Calculated properties

Task: estimate the LDA result for a sheet of WSeTe (R3m) (2 layers) (remark: doubtful).
Answer: electron affinity (EA) 3.3 eV

Q: What does r2SCAN give for a neutral Co self-interstitial in Co3NiSi8 (Cmmm) (24-atom cell, from the pure elements) (remark: doubtful: it includes the strain energy of another functional's geometry)?
A: The formation enthalpy is 0.3 eV.

Task: estimate the r2SCAN result for Zr2Nb3SiCN3 (Cm).
Answer: density of states N(E) averaged over approximately E_F ± 0.4 eV 0.359 states/eV per atom

Task: estimate the PBEsol result for a PdNiGeSi(001) slab (P2_1) (5.6 Å film).
Answer: density of states N(E) averaged over approximately E_F ± 0.2 eV 0.495 states/eV per atom

Q: What does HSE06 give for an ordered Sc0.75Al0.25N(11-20) slab (R-3m) (6.2 Å film)?
A: The calculated E_g (direct) is 2.481 eV.

Task: estimate the r²SCAN+rVV10 result for Si3GeC4 (Pm-3m).
Answer: GeC–SiC mixing energy (Fm-3m endmembers as reference) 71.73 meV atom⁻¹

Task: estimate the HSE06 result for a diamond-cubic Ge(111) slab (Fd-3m) (6.7 Å film, hydrogen-capped).
Answer: calculated energy band gap 1.3 eV

Q: What does PBE+D3(BJ) give for an ordered In0.25Ga0.75P(010) slab (Cm) (7.8 Å film)?
A: The electron affinity (EA) is 4.1 eV.